beta-Ga2O3, vacancy-In pair (V(Ga)–In(Ga)), charge -2, spin 1/2, on the Ga site with 4 O at a mean 1.84 Å and the Ga site with 6 O at a mean 2.00 Å, about Cs symmetry, nucleus: Ga with 4 O at 1.83 to 1.87 Å, 3.23 Å from the atom with the most spin, mean of 2 alike / PBEsol on HSE06 geometries / quadrupole coupling eQVzz/h of ⁶⁹Ga 15.0 MHz / net spin on the atom (in its Voronoi cell) -0.001 electrons
wurtzite GaN in P63mc, Ge on Ga's site next to Mn on Ga's site, charge +1, spin 2, about C1 symmetry, nucleus: Ga with 4 N at 1.93 to 1.98 Å, 3.18 Å from the atom with the most spin / DD-PBE0 on HSE06 geometries / quadrupole coupling eQVzz/h of ⁶⁹Ga 10.4 MHz / net spin on the atom (in its Voronoi cell) 0.007 electrons